## Ba2UO2(PO4)2 (C2/m, monoclinic)
r²SCAN results
remark: elastically unstable
elastic constant (C46): 13.3 GPa

## CaZr4S8 (C2/m, monoclinic)
r²SCAN results
colour CIELAB (L*): 57
colour CIELAB (a*): -6
colour CIELAB (b*): -13
colour CIELAB (C*): 14

## LaNbRu2 (P4/mmm, tetragonal)
r²SCAN results
permittivity at 633 nm (ε1): 0.52
permittivity at 633 nm (ε2): 27

## KPbMoF6 (P-31c)
r2SCAN+U results
energy above hull: 41 meV/atom
density: 4.65 g/cm³
formation energy with spin-orbit coupling: -2.721 eV/atom